DFT results

r²SCAN predicts that As-site Ge in Sr<sub>2</sub>SbSnAs (P-1, #2) (site fraction 1/6) has a total spin moment per cell of 1 Bohr magnetons and a maximum local spin moment of 0.206 Bohr magnetons.
r²SCAN gives a neutral Si vacancy (site 1 of 2) in Sn<sub>3</sub>Si<sub>4</sub>Ge<sub>7</sub> (R3, #146) (28-atom simulation cell) (remark: doubtful) a total spin moment per cell of 0.500 Bohr magnetons and a maximum local spin moment of 0.157 Bohr magnetons.
GGA-PBEsol predicts that Sn-site Mo in CaSnO<sub>3</sub> (R-3, #148) (site fraction 1/6) has a total spin moment per cell of 1.998 Bohr magnetons and a maximum local spin moment of 1.120 Bohr magnetons.
vdW-DF2 predicts that a neutral Mg vacancy in MgZn<sub>5</sub>O<sub>6</sub> (P-4m2, #115) (48-atom simulation cell) (remark: doubtful: the moment doesn't fit the electron count, so bands are partly filled on this k-mesh) has a total spin moment per cell of 1.882 Bohr magnetons and a maximum local spin moment of 0.310 Bohr magnetons.
mBEEF gives neutral Mn on the At site in MnAt<sub>2</sub> (C2/m, #12) (36-atom simulation cell) a total spin moment per cell of 4 Bohr magnetons and a maximum local spin moment of 4.503 Bohr magnetons.
r²SCAN gives In-site Hg (site 2 of 3) in tetragonal In<sub>2</sub>S<sub>3</sub> (site fraction 1/16) (remark: doubtful) a total spin moment per cell of 0.230 Bohr magnetons and a maximum local spin moment of 0.119 Bohr magnetons.
vdW-DF-C09 gives Sn-site Cu in La<sub>2</sub>Sn<sub>2</sub>O<sub>7</sub> (Fd-3m, #227) (site fraction 1/8) a total spin moment per cell of 1 Bohr magnetons and a maximum local spin moment of 0.361 Bohr magnetons.
optB86b-vdW gives Mg-site Au in MgCN<sub>2</sub> (P6<sub>3</sub>/mmc, #194) (site fraction 1/18) a total spin moment per cell of 0.998 Bohr magnetons and a maximum local spin moment of 0.384 Bohr magnetons.
rSCAN gives a neutral P vacancy in PdSi<sub>3</sub>P<sub>4</sub> (I-42m, #121) (32-atom simulation cell) (remark: doubtful) a total spin moment per cell of 0.185 Bohr magnetons and a maximum local spin moment of 0.034 Bohr magnetons.
vdW-DF-cx predicts that Fe-site Cr in α-BiFeO<sub>3</sub> (site fraction 1/6) has a total spin moment per cell of 2 Bohr magnetons and a maximum local spin moment of 3.703 Bohr magnetons.
GGA-PBEsol predicts that neutral interstitial K in monoclinic Rb<sub>2</sub>KYF<sub>6</sub> (40-atom simulation cell) (remark: doubtful) has a total spin moment per cell of 0.444 Bohr magnetons and a maximum local spin moment of 0.017 Bohr magnetons.
GGA-PBEsol predicts that Ta-site Cu in Ta<sub>2</sub>VO<sub>6</sub> (P4<sub>2</sub>/mnm, #136) (site fraction 1/8) (remark: not the ground state) has a total spin moment per cell of 8 Bohr magnetons and a maximum local spin moment of 1.639 Bohr magnetons.
r²SCAN predicts that W-site vanadium in RbInW<sub>2</sub>O<sub>8</sub> (P-3m1, #164) (site fraction 1/6) has a total spin moment per cell of 1 Bohr magnetons and a maximum local spin moment of 0.474 Bohr magnetons.
LDA+U predicts that Co substituting for Ti in tetragonal SrTiO3 (I4/mcm) (1 in 8) (remark: doubtful: the moment doesn't fit the electron count, so bands are partly filled on this k-mesh) has a total spin moment per cell of 4.892 Bohr magnetons and a maximum local spin moment of 3.117 Bohr magnetons.
r2SCAN+D3(BJ)-ATM gives Sr-site K in SrBi<sub>2</sub>O<sub>4</sub> (C2/m, #12) (site fraction 1/4) a total spin moment per cell of 1 Bohr magnetons and a maximum local spin moment of 0.306 Bohr magnetons.
r²SCAN gives Ag-site Fe in AgNCO (R-3, #148) (site fraction 1/6) a total spin moment per cell of 3 Bohr magnetons and a maximum local spin moment of 2.754 Bohr magnetons.
r²SCAN gives a neutral H vacancy in LiCa<sub>2</sub>TcH<sub>6</sub> (Fm-3m, #225) (40-atom simulation cell) a total spin moment per cell of 1 Bohr magnetons and a maximum local spin moment of 0.096 Bohr magnetons.
GGA-PBEsol gives Ru substituting for Ga in delafossite CuGaO2 (R-3m) (14.3% Ru) a total spin moment per cell of 1 Bohr magnetons and a maximum local spin moment of 0.756 Bohr magnetons.
r2SCAN+rVV10 predicts that a neutral O vacancy (next to 4 Ni and 2 Zn) in Ni<sub>4</sub>ZnO<sub>5</sub> (C2/m, #12) (30-atom simulation cell) (remark: not the ground state) has a total spin moment per cell of 22.06 Bohr magnetons and a maximum local spin moment of 1.682 Bohr magnetons.
r²SCAN gives P-site Si in GaBP<sub>2</sub> (P-4m2, #115) (site fraction 1/16) (remark: doubtful: the moment doesn't fit the electron count, so bands are partly filled on this k-mesh) a total spin moment per cell of 0.551 Bohr magnetons and a maximum local spin moment of 0.064 Bohr magnetons.
r2SCAN+D3(BJ) predicts that a neutral Mo vacancy (site 3 of 4) in Mo4SSe5Te2 (P3m1) (36-atom cell) (remark: doubtful: the moment doesn't fit the electron count, so bands are partly filled on this k-mesh) has a total spin moment per cell of 1.101 Bohr magnetons and a maximum local spin moment of 0.128 Bohr magnetons.
GGA-PBEsol gives Bi substituting for Te in NaGaTe2 (I-42d) (1 in 16) a total spin moment per cell of 0.990 Bohr magnetons and a maximum local spin moment of 0.339 Bohr magnetons.
r2SCAN+rVV10 predicts that Pt-site Nb in Sn<sub>3</sub>PtS<sub>7</sub>Te (R3m, #160) (site fraction 1/4) (remark: doubtful) has a total spin moment per cell of 0.500 Bohr magnetons and a maximum local spin moment of 0.347 Bohr magnetons.
LAK gives a neutral Al vacancy in Al2BAs3 (I-4m2) (30-atom cell) a total spin moment per cell of 1 Bohr magnetons and a maximum local spin moment of 0.170 Bohr magnetons.